Simulation summary

crystal	case	functional	remark	E_ads of the molecule (negative = bound) [eV]
amorphous HfO2 with 6.7 OH per nm²	H2 adsorbed on a full inhibitor layer of ethanol (bound by EtOH + OH* → C2H5O* + H2O; 5.9 per nm²), 1.19 nm² cell	r2SCAN+rVV10	this method missed its lab check on layers' densities and losses; one patch of a glass that a learned potential made; the reference surface relaxed to a lower form	-0.14
molybdenum (110) surface with an ordered (2×1) oxygen adlayer in three-fold hollows at half-monolayer coverage	RuO4 adsorbed, 1.12 nm² cell	rev-vdW-DF2//r2SCAN+rVV10	not checked against measurements; includes a rearrangement of the surface; the adsorbed molecule has a nearly broken bond	-6.35
amorphous Si3N4 with 4.3 NH2 and 4.3 NH per nm²	dimethylbis(methylcyclopentadienyl)hafnium adsorbed on a full inhibitor layer of acetic acid (bound by AcOH + NH2* → C2H3O2* + NH3; 4.3 per nm²), 1.16 nm² cell	r2SCAN+rVV10	not checked against measurements; one patch of a glass that a learned potential made; the slab has a lower form	-0.93
amorphous SiO2 with 4.1 OH per nm²	(cyclopentadienyl)tris(dimethylamido)zirconium adsorbed, 1.45 nm² cell	HSE06-D3(BJ)//r2SCAN+rVV10	not checked against measurements; one patch of a glass that a learned potential made; the slab has a lower form	-1.38
clean (110) surface of tungsten	AlCl3 adsorbed, 1.13 nm² cell	optB88-vdW//r2SCAN+rVV10	not checked against measurements	-2.40
a-Al2O3 slab with 7.2 surface OH per nm²	bis(cyclopentadienyl)dihydridomolybdenum adsorbed on a full inhibitor layer of bis(dimethylamino)dimethylsilane (bound by SiMe2(NMe2)2 + H* → SiC4H12N* + C2H7N; 1.8 per nm²), 1.11 nm² cell	r2SCAN+rVV10	not checked against measurements; one patch of a glass that a learned potential made; the slab has a lower form	-0.59
clean (0001) surface of ruthenium	tricarbonyl(trimethylenemethane)ruthenium adsorbed on a full inhibitor layer of bis(dimethylamino)dimethylsilane (bound by SiMe2(NMe2)2 → SiC6H17N2* + ½ H2; 1.9 per nm²), 1.57 nm² cell	optB88-vdW//r2SCAN+rVV10	not checked against measurements	-0.63
hydroxylated m-ZrO2(-111) surface (4.5 bridging OH/nm²)	MoO2Cl2 adsorbed on a full inhibitor layer of acetic acid (bound by AcOH + OH* → C2H3O2* + H2O; 4.5 per nm²), 1.33 nm² cell	ωB97M-V//r2SCAN+rVV10	not checked against measurements; includes a rearrangement of the surface	-2.04